Calculations on an O atom (bonded to 2 In, 1 Ga and 1 Zn; to 1 In, 1 Ga and 1 Zn without the defect; 3.91 Å from the defect) at an O vacancy holding one H (charge -1; as H on metal; the missing O was bonded to 2 In and 1 Zn; nearest metals In at 1.8 Å, In at 1.9 Å, Zn at 2.2 Å, Ga at 3.3 Å and Zn at 3.5 Å) in amorphous InGaZnO4 (cooled at 3 K/ps) with r²SCAN (remark: not checked against measurements; a learned potential made the glass; it may ionize in a larger cell; metals trap two of the electrons, and in HSE06 such forms are almost never as stable as charge +1; without the cell's charged background, about 0.2 eV higher per unit of positive charge; with the core hole its sign may differ) yield an O 1s XPS binding energy shift (initial-state approximation) referenced to the mean of all O sites in the defect-free film of 0.28 eV and an O 1s binding energy shift in the initial-state approximation, relative to the same atom without the defect of -0.14 eV.
Calculations on a Ga atom (neighbours O at 1.90, 1.94, 1.96, 1.96 and 1.98 Å; nearest metal Ga at 2.88 Å; 2.7 Å from the defect) at an O vacancy (charge +2; the missing O was bonded to 4 Ga; nearest metals Ga at 2.0 Å, Ga at 2.1 Å, Ga at 2.5 Å, Ga at 2.7 Å and Ga at 3.1 Å) in Ga$_2$O$_3$ in the amorphous state with LAK on r²SCAN geometries (remark: such values missed their lab check; a learned potential made the glass) yield a ⁷¹Ga quadrupolar coupling constant C_Q of 18.1 MHz and a η (EFG) of 0.03.
Calculations on perovskite BaTiO$_3$ with 1 In_Ti and 1 Nb_Ti substitutions in 8 formula units (lowest arrangement found, stress-free, space group Cm) with r²SCAN+rVV10 (remark: not checked against measurements) yield an average bond length at the Ba sites of 2.858 Å, a d$_{min}$ of Ba bonds of 2.770 Å, a Ba-site ECoN of 11.9, a maximum Ba displacement from the ideal position of 0.14 Å, an average bond length at the Ti sites of 1.937 Å and a d$_{min}$ of Ti bonds of 1.823 Å.
Calculations on an added Ge atom in zirconium nitride (ZrN) in Fm-3m (having taken the site of one N, which it pushed off) with r²SCAN yield a net Bader charge of germanium of -0.92 e, a μ(Ge) of 0 μ_B, a defect relaxation volume of 24.6 Å^3 and a closest Ge-N contact of 1.85 Å.
With HSE06 ΔSCF on r²SCAN geometries, we obtain for an In atom (neighbours O at 2.13, 2.17, 2.19, 2.20 and 2.37 Å; H at 1.91 Å; nearest metal Zn at 2.75 Å; 1.91 Å from the defect) at interstitial H (charge -1; as H on metal; nearest metals In at 1.9 Å, In at 1.9 Å, In at 3.2 Å, In at 3.2 Å and In at 3.5 Å) in amorphous indium zinc oxide with an atomic In:Zn ratio of 5:1 (remark: not checked against measurements; a learned potential made the glass; usually not the lowest form at this charge; includes a lasting rearrangement of the glass; without the cell's charged background, about 0.2 eV higher per unit of positive charge) a ΔBE(In 3d) relative to the In mean in the defect-free film of 0.04 eV.
Calculations on a regular C-C bond with added F (charge +1; 0.2 Å into the 4H-SiC from the interface at the Si face (0001) of 4H-SiC; nearest its centre are C at 1.0 Å, C at 1.6 Å and C at 1.9 Å) in a stack of atomistic model 4 of SiO$_2$ on the basal planes of 4H-SiC with PBEsol on HSE06 geometries (remark: atoms' shifts narrowly missed their lab check; one small model of the interface; the passivant doesn't stay bonded at the defect; a bond of the stack has broken; the named bond stays whole, and another breaks) yield a defect-induced C 1s BE shift in the initial-state approximation (one atom, 1.0 Å from the defect center) of 1.99 eV, a defect-induced C 1s BE shift in the initial-state approximation (one atom, 1.6 Å from the defect center) of 1.00 eV, a defect-induced C 1s BE shift in the initial-state approximation (one atom, 1.9 Å from the defect center) of 1.05 eV, a defect-induced C 1s BE shift in the initial-state approximation (one atom, 2.2 Å from the defect center) of 0.98 eV, a defect-induced Si 2p BE shift in the initial-state approximation (one atom, 2.7 Å from the defect center) of 0.59 eV and a defect-induced Si 2p BE shift in the initial-state approximation (one atom, 2.9 Å from the defect center) of 0.58 eV.
Calculations on the complex formed by a substitutional In impurity and a substitutional Pt impurity (In$_{\mathrm{Si}}$–Pt$_{\mathrm{Si}}$) in diamond cubic silicon (net spin 0 μB at charge +1 and 1 μB at charge 0) with HSE yield a mass-weighted displacement ΔQ between charge states +1 and 0 of 3.21 amu^½ Å and a ΔR$_{max}$ between charge states +1 and 0 of 0.17 Å.
Calculations on a Si atom (bonded to H and 3 Cl, and to O of the surface) of intact adsorbed SiHCl3 on surface-hydroxylated anatase TiO$_2$(001) (4.7 OH_t/nm²) (coverage 0.78 per nm²) with PBEsol ΔSCF on r²SCAN+rVV10 geometries (remark: its lab check passed, but had no case like this; the real surface's full reconstruction is left out) yield a binding energy E$_b$ of the silicon 2p3/2 level with respect to the vacuum level of the surface without adsorbates (calibrated to one measured line) of 107.85 eV.
With rev-vdW-DF2, we obtain for AlFI$_3$ on Al-terminated ZrAl$_3$(110) with the ZrAl₃-type (D0₂₃) structure (remark: some starts fell apart, so it may be short-lived) a d$_{min}$(F–Al), adsorbate F to surface Al of 1.91 Å, a d$_{min}$(I–Al), adsorbate I to surface Al of 2.91 Å, an Al–F bond length in the adsorbate of 1.77 Å and a max. Al-I bond length (adsorbate) of 2.59 Å.
With RPBE on rescaled r²SCAN geometries, we obtain for F trapped at a vacancy of C in HfC in Fm-3m (F next to 6 Hf) (remark: not checked against measurements) a vacancy trapping energy of interstitial fluorine neglecting zero-point energy (positive when trapping is favorable) of 4.46 eV and an energy released when the vacancy captures an interstitial F atom (positive if exothermic, with r²SCAN zero-point correction) of 4.46 eV.
With HSE06 on r²SCAN geometries, we obtain for an O atom (bonded to 2 Ga and 1 Zn; 3.17 Å from the defect) at an O vacancy (charge 0; the missing O was bonded to 2 Ga and 1 Zn; nearest metals Ga at 1.4 Å, Ga at 1.7 Å, Zn at 2.3 Å, Ga at 3.1 Å and Ga at 3.1 Å) in amorphous Ga-Zn oxide (Ga:Zn = 2:1) (remark: such values missed their lab check; a learned potential made the glass) an electric quadrupole coupling constant C_Q of the O-17 nucleus of 5.09 MHz.
Calculations on CCCC(C)O(ads) → CCCCC(ads) + O(ads) on Al/Cu-terminated θ-CuAl$_2$(101) with rev-vdW-DF2 (remark: this method missed its lab check; the surface itself rearranges) yield an intrinsic activation energy of the surface step, from the adsorbed reactant of 0.88 eV.
Calculations on the gas-phase abstraction dicarbonyl(ethylcyclopentadienyl)rhodium + CH$_3$ → Rh(cyclo[C(CH$_2$CH$_2$)CHCHCHCH])(CO)$_2$ + CH$_4$ with ωB97M-V//ωB97X-D3(BJ) (remark: this method missed its lab check on transition metals' reaction enthalpies) yield a ΔH of reaction at 298 K of -15.6 kJ/mol, a reaction Gibbs free energy (T = 100 °C, p = 1 bar) of -15.8 kJ/mol, a reaction Gibbs free energy (T = 200 °C, p = 1 bar) of -16.0 kJ/mol, a reaction Gibbs free energy (T = 300 °C, p = 1 bar) of -16.1 kJ/mol and a reaction Gibbs free energy (T = 400 °C, p = 1 bar) of -16.3 kJ/mol.
With DD-PBE0 on HSE06 geometries, we obtain for the complex formed by F incorporated on the O sublattice and Y incorporated on the Hf sublattice (F$_{\mathrm{O}}$–Y$_{\mathrm{Hf}}$) in ferroelectric orthorhombic hafnium oxide (charge -1, spin 1/2, on the O site with 3 Hf at a mean 2.10 Å, about C1 symmetry, nucleus: F with 2 Hf at 2.16 to 2.20 Å and 1 Y at 2.36 Å, part of the defect, 2.16 Å from the atom with the most spin) (remark: this charge is never the stable one; the electron may be partly the host's own) a ¹⁹F isotropic hfc constant of -3.65 MHz, an anisotropic ¹⁹F hyperfine constant b (A∥ = a + 2b) of 3.70 MHz and a Voronoi atomic spin population ρ of 0.008 electrons.
With r²SCAN+rVV10, we obtain for the etch step (*N)SiF3 + HF(g) + NH3(g) → *NH + NH3(g) + SiF4(g) (HF breaking the last Si-N back bond, with NH3 as the proton's relay; once the site has reacted with 2 HF) on β-Si3N4(0001) with 6.0 F and 6.0 NH per nm² (1.50 nm² cell) a zero-point correction to the activation barrier (from an intermediate) of -0.12 eV, a zero-point correction to the barrier measured from the separated reactants of 0.13 eV, a zero-point vibrational energy (ZPVE) correction to the coadsorption energy of the two unreacted molecules of 0.15 eV and a ZPE(separated products) − ZPE(separated reactants) of 0.08 eV.
Calculations on vacancy-assisted Ag migration in vanadium nitride (VN) in P-6m2 (on N's site, paired with a vacancy of N) with RPBE on r²SCAN geometries (remark: not checked against measurements; an upper bound; activation energies built on it missed their lab check) yield an E$_m$ in the (001) plane of 3.02 eV, an upper limit on the migration energy for diffusion in all three dimensions of 3.44 eV and a peak energy of the highest impurity–vacancy exchange step, measured from the most strongly bound impurity–vacancy pair of 1.23 eV.